First-principles data

formula, symmetry, system, theory, remark, result
CsCl-type InLa, Pm-3m, -, r²SCAN+SOC, -, density of electronic states g(E) within roughly 0.2 eV on either side of the Fermi level 0.460 states/eV per atom; ⟨v_F⟩ 4.090 10⁵ m/s
Ti₃Co₂PtSi₃, "Cm, monoclinic", +2% uniaxial strain along [001], CHGNet 0.3.0 (machine-learned potential), -, energy relative to the unstrained structure 1.575 meV/atom; tension-positive uniaxial stress 1.573 GPa
BaV₃O₈, "P2₁/m, monoclinic", -, GGA-PBEsol, doubtful, maximum atom-resolved spin moment 0.739 μ_B
C12H4At4Se2S4, P-1, -, r²SCAN+rVV10, -, calculated density 4.456 g/cm3; mean nearest-neighbour distance 1.512 angstrom; a 7.459 angstrom; lattice constant b 8.521 angstrom; c-axis length 8.998 angstrom; first-shell ⟨d⟩ at the At site 2.216 angstrom
AuIn2, Pnma, +1% biaxial strain in the (010) plane, SOGGA11, doubtful, density of electronic states g(E) within roughly 0.4 eV on either side of the Fermi level 0.376 states/eV per atom
Sr3In2SnGe, Imm2, on the lattice of Sr3Al2SnGe, r²SCAN, -, calculated energy band gap 0.00 eV
InAlB₂Sb₄, "I4̄2m, tetragonal", -, MACE-MPA-0 (machine-learned potential), doubtful: it relaxed to a cell whose proportions differ from the given one's by over 8%; without LO-TO splitting, highest Γ-point phonon frequency 427 1/cm
cubic Laves phase NpIr₂, -, -, PBEsol+SOC, -, magnetic moment per atom 0.88 μ_B/atom
Ga₃Al₅PAs₇, "Pm, monoclinic", +1.6% uniaxial strain along [001], r²SCAN, -, atomic volume 22.7 Å^3/atom
Ru₂PtAl₃, "P4/mmm, tetragonal", at 20 GPa, r²SCAN, -, (V − V_0)/V_0 -7.440 %
ScHf₂VC₄, "P2/m, monoclinic", -, rSCAN, -, density of electronic states g(E) within roughly 0.2 eV on either side of the Fermi level 0.175 states/eV per atom
Nb₃FeCu, "Fmmm, orthorhombic", -, r²SCAN, -, atomic volume 15.9 Å^3/atom
CuPt-ordered Ga₂PAs, -, at 1.5 GPa, GFN1-xTB (tight binding), -, lowest optical phonon frequency at Γ (imaginary shown as negative) 56.69 1/cm
Ba2ZnO3, P-3m1, -, SevenNet-l3i5 (machine-learned potential), without LO-TO splitting, highest Γ-point phonon frequency 397 1/cm
LiUO₃, "R3̄c, rhombohedral", -, r²SCAN, -, elastic modulus C44 75.10 GPa; maximum atom-resolved spin moment 0.893 μ_B; Poisson's ratio (Voigt–Reuss–Hill average) 0.301; polycrystalline P-wave velocity 5.280 km s⁻¹; transverse wave speed c_T in a polycrystalline solid 2.818 km s⁻¹; Θ_D (elastic) 400.3 K
Mn₂IrN, "P6̄m2, hexagonal", -, r²SCAN+rVV10, "doubtful: a missing or small moment may come from starting with too little spin, or none", density of electronic states g(E) within roughly 0.2 eV on either side of the Fermi level 1.012 states/eV per atom; ⟨v_F⟩ 3.101 10⁵ m/s